Simulation summary

As1 Ba6 S2 Se3 (#12)
functional: r2SCAN+rVV10
electron density of states mass: 12 m_e
effective density of conduction states at 300 K: 1.1e+21 per cm³
distance to the next conduction band of its spin: 1.22 eV
hole mass: 3.6 m_e
hole density of states mass: 5.5 m_e
effective density of valence states at 300 K: 3.2e+20 per cm³

FrYTe2 (R-3m)
functional: r2SCAN+rVV10
electron density of states mass: 1.2 m_e
effective density of conduction states at 300 K: 3.3e+19 per cm³
distance to the next conduction band: 1.74 eV
hole mass: 0.57 m_e
hole density of states mass: 1.2 m_e
effective density of valence states at 300 K: 3.4e+19 per cm³

O10 Pa1 Th4 (#87)
functional: r²SCAN
electron density of states mass: 4.1 m_e
effective density of conduction states at 300 K: 2.1e+20 per cm³
distance to the next conduction band of its spin: 0.15 eV
distance to the conduction bottom of the other spin: 0.23 eV
hole mass: 7.1 m_e
hole density of states mass: 4.2 m_e

Ca2 O7 V2 (#2)
functional: r²SCAN
electron density of states mass: 26 m_e
effective density of conduction states at 300 K: 3.2e+21 per cm³
distance to the next conduction band: 0.05 eV
hole mass: 8.1 m_e
hole density of states mass: 6.2 m_e
effective density of valence states at 300 K: 3.9e+20 per cm³

C22H30N4O2 (P-1)
functional: r2SCAN+rVV10
electron density of states mass: 4.4 m_e
effective density of conduction states at 300 K: 2.3e+20 per cm³
distance to the next conduction band: 1.33 eV
hole mass: 9.0 m_e
hole density of states mass: 13 m_e
effective density of valence states at 300 K: 1.2e+21 per cm³

As2 Ba1 O8 Zn2 (#14)
functional: r²SCAN
electron density of states mass: 0.45 m_e
effective density of conduction states at 300 K: 7.5e+18 per cm³
distance to the next conduction band: 1.44 eV
hole mass: 31 m_e
hole density of states mass: 13 m_e
effective density of valence states at 300 K: 1.2e+21 per cm³

C12H11NO3S2 (#2)
functional: r2SCAN+rVV10
electron density of states mass: 2.6 m_e
effective density of conduction states at 300 K: 1e+20 per cm³
distance to the next conduction band: 0.47 eV
hole mass: 4.4 m_e
hole density of states mass: 5.7 m_e
effective density of valence states at 300 K: 3.4e+20 per cm³

C12H36Cl2MoP4 (#121)
functional: r2SCAN+rVV10
electron density of states mass: 4.5 m_e
effective density of conduction states at 300 K: 2.4e+20 per cm³
distance to the next conduction band of its spin: 0.00 eV
distance to the conduction bottom of the other spin: 1.14 eV
hole mass: 47 m_e
hole density of states mass: 7.8 m_e

GdVO4 (P4/nbm)
functional: r²SCAN
electron density of states mass: 1.4 m_e
effective density of conduction states at 300 K: 4.3e+19 per cm³
distance to the next conduction band of its spin: 0.18 eV
hole mass: 3.8 m_e
hole density of states mass: 8.6 m_e
effective density of valence states at 300 K: 6.3e+20 per cm³

Cd1 O9 Ra3 Ta2 (#164)
functional: r²SCAN
electron density of states mass: 1.7 m_e
effective density of conduction states at 300 K: 5.7e+19 per cm³
distance to the next conduction band: 0.16 eV
hole mass: 2.1 m_e
hole density of states mass: 12 m_e
effective density of valence states at 300 K: 1e+21 per cm³

Cs2 O9 Te4 (#122)
functional: r²SCAN
electron density of states mass: 1.0 m_e
effective density of conduction states at 300 K: 2.5e+19 per cm³
distance to the next conduction band: 0.45 eV
hole mass: 4.2 m_e
hole density of states mass: 5.7 m_e
effective density of valence states at 300 K: 3.4e+20 per cm³

Cs4 F2 H3 K1 (#71)
functional: r2SCAN+rVV10
electron density of states mass: 1.8 m_e
effective density of conduction states at 300 K: 5.8e+19 per cm³
distance to the next conduction band: 0.13 eV
hole mass: 1.6 m_e
hole density of states mass: 2.7 m_e
effective density of valence states at 300 K: 1.1e+20 per cm³

CdSn2F6·6H2O (#2)
functional: r2SCAN+rVV10
electron density of states mass: 1.0 m_e
effective density of conduction states at 300 K: 2.7e+19 per cm³
distance to the next conduction band: 0.95 eV
hole mass: 5.5 m_e
hole density of states mass: 7.1 m_e
effective density of valence states at 300 K: 4.7e+20 per cm³

Pb1 Se5 Sr4 (#87)
functional: r2SCAN+rVV10
electron density of states mass: 4.4 m_e
effective density of conduction states at 300 K: 2.3e+20 per cm³
distance to the next conduction band: 0.72 eV
hole mass: 0.42 m_e
hole density of states mass: 3.2 m_e
effective density of valence states at 300 K: 1.4e+20 per cm³

H2 I1 Nd1 (#166)
functional: r2SCAN+rVV10
electron density of states mass: 3.9 m_e
effective density of conduction states at 300 K: 1.9e+20 per cm³
distance to the next conduction band: 0.37 eV
hole mass: 0.41 m_e
hole density of states mass: 0.65 m_e
effective density of valence states at 300 K: 1.3e+19 per cm³

K4 S4 Zr1 (#2)
functional: r2SCAN+rVV10
electron density of states mass: 1.0 m_e
effective density of conduction states at 300 K: 2.5e+19 per cm³
distance to the next conduction band: 0.01 eV
hole mass: 8.9 m_e
hole density of states mass: 10 m_e
effective density of valence states at 300 K: 8.2e+20 per cm³